Computed values

We ran PET-OMAD-S+D3(BJ) (machine-learned potential) on Ba₄Te₃S (Pm3̄m) and found that its ΔE_mix vs. Fm3̄m BaTe and Fm3̄m BaS is 60.96 meV atom⁻¹.